Computed values

## tin telluride (SnTe) (No. 164), neutral fluorine in an interstitial position (Fᵢ), 36-atom cell, Te-rich
HSE results
remark: doubtful: it includes the strain energy of another functional's geometry
E_f: -2.76 eV

## AgCaBa₄ (No. 123), (110) surface, 5.8 Å film
HISS results
computed bandgap: 0.00 eV

## ReGe₁₁N₁₂O₆ (No. 1)
HSE results
computed largest gap near EF: 2.141 eV
computed energy gap between occupied and unoccupied states: 1.760 eV
highest spin magnetic moment among all atomic sites: 0.455 Bohr magnetons

## MoNbS₂Se₂ (No. 8)
HSE06+D3(BJ) results
remark: doubtful: it includes the strain energy of another functional's geometry
ΔHf: -0.99 eV per atom

## SnGa₃Au₄Ba₂ (No. 115), neutral gallium-site vacancy (V_Ga) (4-fold site), 30-atom cell
SOGGA11 results
density of states within about 0.4 eV of the Fermi energy: 0.483 states/eV per atom

## Mg2RhGa (P63/mmc), neutral Rh-on-Mg antisite, 32-atom cell
MS-B86bl results
density of states within about 0.4 eV of the Fermi energy: 0.455 states/eV per atom

## yttrium(III) telluride (Y₂Te₃) (No. 70), (001) surface, 19.3 Å film
GGA-PBEsol results
surface formation energy: 0.43 J m-2

## ZnCd₅S₆ (No. 6)
LAK results
computed largest gap near EF: 1.987 eV
computed energy gap between occupied and unoccupied states: 1.987 eV

## NiAs-type titanium monoselenide, antimony on the titanium site (Sb_Ti), 1 in 18
r²SCAN+D3(BJ) results
remark: doubtful: it includes the strain energy of another functional's geometry
ΔE_sub: 4.36 eV

## germanium dioxide (GeO₂) (No. 62), (100) surface, 4.8 Å film
HSE12 results
computed bandgap: 5.05 eV
measured: bulk GeO2 (rutile, P42/mnm): band gap 4.68 eV

## YAl6 (P4/nbm), La substituting for Y, 1 in 4
GGA-PBEsol results
ΔE_sub: -0.13 eV

## orthorhombic calcium metagermanate perovskite, zinc on the germanium site (Zn_Ge), 1 in 8
LDA results
remark: doubtful: it includes the strain energy of another functional's geometry
ΔE_sub: 4.23 eV